DFT results

Task: estimate the LDA result for Zn2Cs2STe2 in C2/m (remark: doubtful: it includes the strain energy of another functional's geometry).
Answer: formation energy -0.86 eV/atom